Calculated properties

Heusler MgNi2In (Fm-3m, #225) by LDA -> density of states within about 0.2 eV of the Fermi level 0.549 states/eV per atom, mean Fermi velocity 6.145 10⁵ m/s, Drude plasma energy (mean over directions) 6.861 eV, resistivity times mean free path, ρλ (mean over directions) 7.313 10⁻¹⁶ Ω m²
Au5Cu (P-62m), on the lattice of Au5Ag by HSE06 -> density of states within about 0.2 eV of the Fermi level 0.250 states/eV per atom
GaSe (P63/mmc, #194) by r2SCAN+D3(BJ) -> density of states within about 0.2 eV of the Fermi level 0.344 states/eV per atom, mean Fermi velocity 7.317 10⁵ m/s, energy relative to the R-3m structure 347.0 meV/atom
Ta2N (P63/mmc, #194), on the lattice of Mo2N by HSE06 -> density of states within about 0.2 eV of the Fermi level 0.348 states/eV per atom
Be2Ge2BiSb3 (C2, #5) by PBEsol -> density of states within about 0.2 eV of the Fermi level 0.040 states/eV per atom
Ta2Ru (I4/mmm, #139) by r2SCAN -> density of states within about 0.2 eV of the Fermi level 0.879 states/eV per atom, mean Fermi velocity 3.825 10⁵ m/s, Drude plasma energy (mean over directions) 5.720 eV, Drude plasma energy (in the basal plane) 6.134 eV, Drude plasma energy (along c) 4.785 eV, resistivity times mean free path, ρλ (mean over directions) 8.703 10⁻¹⁶ Ω m²
Sc2Ru2Al (Immm, #71), on the lattice of Sc2Co2Al by r2SCAN -> density of states within about 0.2 eV of the Fermi level 0.721 states/eV per atom
TiRu2IrAl2 (Cmmm, #65) by r2SCAN -> density of states within about 0.2 eV of the Fermi level 0.320 states/eV per atom, Drude plasma energy (mean over directions) 4.642 eV, resistivity times mean free path, ρλ (mean over directions) 15.33 10⁻¹⁶ Ω m²